Computed values

PBEsol+SOC predicts that Ag₆Pd (R3̄) has a calculated VBM–CBM gap of 0.00 eV. HSE06 predicts that NbNi₂Al₃ (P4/mmm) has a calculated VBM–CBM gap of 0.00 eV. HSE06+D3 gives ordered ZrSe₁.₅Te₀.₅ (C2/m) a calculated VBM–CBM gap of 0.42 eV. r2SCAN predicts that Au₃AsS₄ (I4̄2m) has a calculated VBM–CBM gap of 0.00 eV. DD-r2SCANH gives Cs₆TeSO₈F₂ (F4̄3m) (ε_biax = +3% in the (111) plane) a calculated VBM–CBM gap of 6.75 eV. PBEsol+DMFT gives Lu3PdNi2 (P4/mmm) a calculated VBM–CBM gap of 0.00 eV. HSE06+D3 gives CS₂ (Cmce) (P = 2 GPa) a calculated VBM–CBM gap of 3.60 eV. r2SCAN+D3(BJ) gives Al2GeSe (I-42d) (-2.4% biaxial strain in the (001) plane) a calculated VBM–CBM gap of 1.32 eV. LDA predicts that Nb₄Fe₅Ge (P4/mmm) has a calculated VBM–CBM gap of 0.00 eV. TM predicts that GeI₃ (R3̄) (ε_biax = +3% in the (101̄0) plane) has a calculated VBM–CBM gap of 2.22 eV. PBEsol+DMFT gives GdNi₂P₂ (I4/mmm) (uniaxial [100] strain of -0.8%) (remark: 4f levels left out) a calculated VBM–CBM gap of 0.00 eV. TASK gives C₄H₃Cl₂NS (P2₁/c) a calculated VBM–CBM gap of 3.91 eV. r2SCAN gives Mo₆SnPb (Pm3̄) (ε_biax = +1.5% in the (001) plane) a calculated VBM–CBM gap of 0.00 eV. CAM-B3LYP predicts that KLiTlAs (R3m) (in the KLiTlSb lattice) (remark: doubtful: it relaxed to a cell whose proportions differ from the given one's by over 8%) has a calculated VBM–CBM gap of 2.59 eV. OFR2 predicts that Cr₂Co (Fd3̄m) has a calculated VBM–CBM gap of 0.00 eV. HSE06 predicts that Ru8Cu (I4/mmm) has a calculated VBM–CBM gap of 0.00 eV. HSE06 predicts that Pb₆S₅Se (C2/m) (uniaxial [100] strain of +0.8%) has a calculated VBM–CBM gap of 0.81 eV. HSE06 gives KCO2H (Cmcm) (+2% biaxial strain in the (100) plane) a calculated VBM–CBM gap of 6.15 eV. PBEsol predicts that NiAg₅ (Cmmm) has a calculated VBM–CBM gap of 0.00 eV. HSE06 gives CeY₃Rh₄P₄ (C2) (ε_biax = +2% in the (001) plane) a calculated VBM–CBM gap of 0.00 eV. r2SCAN predicts that LuPd₃B (Pm3̄m) has a calculated VBM–CBM gap of 0.00 eV. rev-vdW-DF2 predicts that Al₆Se₅S (P3m1) (ε_biax = -3% in the (0001) plane) has a calculated VBM–CBM gap of 1.39 eV. r2SCAN+D3(BJ) predicts that γ-SeO₂ (ε_biax = -2% in the (001) plane) has a calculated VBM–CBM gap of 4.12 eV. HSE06 gives Au₄Ag₂Bi₃ (C2/m) a calculated VBM–CBM gap of 0.00 eV. LDA predicts that ordered Co₃Al₂.₅Ga₁.₅ (Pm) (ordered Pm structure with 50% unlike-atom pairs) has a calculated VBM–CBM gap of 0.00 eV. PBEsol predicts that FePdCu₂ (I4̄m2) (ferromagnetic alignment) has a calculated VBM–CBM gap of 0.00 eV. MN12-SX gives Cs₂AgCuBr₆ (I4/mmm) a calculated VBM–CBM gap of 0.47 eV. DD-r2SCANH predicts that C5H8Te3 (C2/c) has a calculated VBM–CBM gap of 2.17 eV. LDA gives C₆H₃Br₃ (C2/c) a calculated VBM–CBM gap of 3.19 eV. GAM predicts that Zr₆W (R3̄) has a calculated VBM–CBM gap of 0.00 eV. PBEsol+SOC predicts that PrFe₂C₂ (I4/mmm) has a calculated VBM–CBM gap of 0.00 eV. HSE06 gives Fe3Co3Pt2 (Fmmm) a calculated VBM–CBM gap of 0.00 eV.